Calculated properties

| crystal | space group | functional | result |
|---|---|---|---|
| Cs8HO3 | R-3m | r²SCAN+rVV10 | net magnetic moment μ 0.08 μ_B/atom |
| LiZn4AuSi4F30 | P-1 | a fit to the RPA's screening (on r²SCAN's bands) | range-separation parameter μ 1.41 Å⁻¹ |